Calculated properties

compound; space group; theory; net magnetic moment μ [Bohr magnetons per atom]
Na2MnCoO3; P212121; DFT-r2SCAN; 0.00